Computed values

monoclinic hafnium dioxide, phosphorus atom occupying an oxygen lattice site (P<sub>O</sub>), O site with 3 Hf ligands, mean bond length 2.08 Å, net spin moment 0 μB when the charge is +5 and 1 μB when it is +4, metastable geometry at charge +4; r²SCAN (remark: it has rearranged away from the named sites; one charge is never the lowest (negative U); such values missed their lab check); emission FWHM at 0 K for electron capture in charge state +5: 0.44 eV